First-principles data

| formula | symmetry | method | computed E_gap [eV] |
|---|---|---|---|
| AlGaMgO₄ | #160 | vdW-DF-C09 | 2.81 |